Compound & Space group & Theory & Bulk modulus [GPa] \\
\hline
AgHoBaSe3 & Cmcm & r2SCAN+rVV10 & 52 \\
Sc4PbTe3 & I4/mmm & r²SCAN & 65 \\
NaCo2(SeO4)2(OH)·H2O & Cm & r2SCAN+U & 59 \\
KSbP2Se6 & P2_1 & r2SCAN+rVV10 & 19 \\